Simulation summary

1. Si5C4Ge in I-4: DFT-PBE (remark: doubtful) electron effective mass 0.25 m_e
2. PbSb2O6 in R-3m: DFT-r2SCAN electron effective mass 2.73 m_e